First-principles data

amorphous InGaZnO4 (cooled at 270 K/ps), In atom (neighbours O at 2.09, 2.12, 2.21, 2.26 and 2.27 Å; nearest metal Ga at 2.93 Å; 2.42 Å from the defect) at an O vacancy holding one H (charge 0; as H on metal; the missing O was bonded to 1 In, 1 Ga and 2 Zn; nearest metals Ga at 1.8 Å, Zn at 2.1 Å, In at 2.4 Å, Zn at 2.6 Å and Ga at 2.6 Å) by HSE06 on r2SCAN geometries (remark: a learned potential made the glass; this form is never the stable one in HSE06) → s-like net spin within the atom's PAW radius 0.063 electrons, p-projected spin density integrated over the atomic PAW sphere 0.067 electrons, d contribution to the atomic spin moment inside the PAW sphere 0.016 electrons